DFT results

compound; space group; system; theory; result
Br₄KPdRb; Pmmm, no. 47; -; PET-MAD-S 1.6 (machine-learned potential); lowest zone-center optical phonon frequency (negative if imaginary) 52.26 1/cm
As₂BrLaO₄; P4/mmm, no. 123; -; r2SCAN; lowest zone-center optical phonon frequency (negative if imaginary) -299.4 1/cm
As₂Cd; I4₁22, no. 98; uniaxial strain ε = -2.25% along [110]; HSE06; lowest zone-center optical phonon frequency (negative if imaginary) 52.81 1/cm
B₃KS₅; P1, no. 1; uniaxial strain ε = -1.2% along [010]; PBEsol; lowest zone-center optical phonon frequency (negative if imaginary) 80.11 1/cm
CaHfSb; P4/nmm; -; HSE06; lowest zone-center optical phonon frequency (negative if imaginary) 92.59 1/cm
ZrSnO4; I-4m2; +0.8% biaxial strain in the (001) plane; PBEsol; "lowest zone-center optical phonon frequency (negative if imaginary) 137.3 1/cm; directionally averaged lattice thermal conductivity κ_L at 300 K 18.05 W m⁻¹ K⁻¹; lattice thermal conductivity perpendicular to the c axis at 300 K 21.70 W m⁻¹ K⁻¹; lattice contribution to the c-axis thermal conductivity at 300 K 10.74 W m⁻¹ K⁻¹; directionally averaged lattice thermal conductivity at 300 K without isotope scattering 18.37 W m⁻¹ K⁻¹"
Y3Au2In; P4/mmm; +2% biaxial strain in the (100) plane, other dimensions held; HSE06; lowest zone-center optical phonon frequency (negative if imaginary) 40.89 1/cm
NaAgHgGeSSe3; P1; -1% biaxial strain in the (010) plane; PET-OMat-S (machine-learned potential); lowest zone-center optical phonon frequency (negative if imaginary) 25.25 1/cm
ordered Ge₀.₁₂₅Si₀.₈₇₅; Cm, no. 8; biaxial ε_∥ = -1.6%, (001) plane; Tersoff (force field); lowest zone-center optical phonon frequency (negative if imaginary) 140.2 1/cm
A15 GeV₃; Pm3̄n, no. 223; uniaxial strain ε = -1% along [001]; HSE06; lowest zone-center optical phonon frequency (negative if imaginary) 107.6 1/cm
Ag₂Cu₃; R3̄m, no. 166; -; PBEsol; "lowest zone-center optical phonon frequency (negative if imaginary) 68.39 1/cm; basal-plane resistivity due to electron-phonon scattering at 300 K 3.861 μΩ·cm; phonon-limited resistivity along the c axis at 300 K 5.391 μΩ·cm; EPC constant λ 0.175; average distance an electron travels between collisions at 300 K 24.93 nm"
Se₄Sn₂Te₂V; C2/m, no. 12; with the lattice vectors of VPt₂Se₄Te₂; rVV10; lowest zone-center optical phonon frequency (negative if imaginary) 12.48 1/cm
HfNa₂O₆Te; R3̄, no. 148; -; HSE06; lowest zone-center optical phonon frequency (negative if imaginary) 80.98 1/cm
BiCaLi; I4/mmm, no. 139; -; WC; lowest zone-center optical phonon frequency (negative if imaginary) 49.77 1/cm
AlBN2; P-4m2; at 5 GPa; PBEsol; "lowest zone-center optical phonon frequency (negative if imaginary) 424.2 1/cm; directionally averaged lattice thermal conductivity κ_L at 300 K 142.4 W m⁻¹ K⁻¹; lattice thermal conductivity perpendicular to the c axis at 300 K 151.4 W m⁻¹ K⁻¹; lattice contribution to the c-axis thermal conductivity at 300 K 124.4 W m⁻¹ K⁻¹; directionally averaged lattice thermal conductivity at 300 K without isotope scattering 145.8 W m⁻¹ K⁻¹"
Hf₂Mo₂V; R3̄m, no. 166; uniaxial strain ε = +2.4% along [112̄0]; r2SCAN; lowest zone-center optical phonon frequency (negative if imaginary) 119.6 1/cm
AlGaTe₃; Cc, no. 9; (100) plane strained biaxially by +2%, remaining dimensions unchanged; PET-OMat-S (machine-learned potential); lowest zone-center optical phonon frequency (negative if imaginary) 32.11 1/cm
AgCu₂Ir; P4/mmm, no. 123; at 10 GPa; LDA; lowest zone-center optical phonon frequency (negative if imaginary) 114.6 1/cm
IrMoNbTi; F4̄3m, no. 216; -; SevenNet-l3i5 (machine-learned potential); lowest zone-center optical phonon frequency (negative if imaginary) -63.55 1/cm
CdGaInSe₂Te₂; C2, no. 5; -; PET-MAD-S 1.6 (machine-learned potential); lowest zone-center optical phonon frequency (negative if imaginary) 51.14 1/cm
FrK2F3; P-3m1; -1.2% uniaxial strain along [0001]; PET-MAD-S 1.6 (machine-learned potential); lowest zone-center optical phonon frequency (negative if imaginary) 46.18 1/cm
HfNiSi; P4/nmm, no. 129; -; N12; lowest zone-center optical phonon frequency (negative if imaginary) 110.3 1/cm
LaAu5; P4/mmm; -; PBEsol; lowest zone-center optical phonon frequency (negative if imaginary) 48.43 1/cm
RbKCu2Se2; P-3m1; -; PBEsol; "lowest zone-center optical phonon frequency (negative if imaginary) 48.56 1/cm; directionally averaged lattice thermal conductivity κ_L at 300 K 2.565 W m⁻¹ K⁻¹; lattice thermal conductivity perpendicular to the c axis at 300 K 3.259 W m⁻¹ K⁻¹; lattice contribution to the c-axis thermal conductivity at 300 K 1.177 W m⁻¹ K⁻¹; directionally averaged lattice thermal conductivity at 300 K without isotope scattering 2.595 W m⁻¹ K⁻¹"